DFT results

At the optB88-vdW//rev-vdW-DF2 level, cyclo[CCHCH(O)CHCHCH](ads) on W(110) (remark: the same calculation in rev-vdW-DF2 missed its lab check) shows a ΔEf (vs. H₂O(g), CH₄(g), H₂(g)) of 4.16 eV.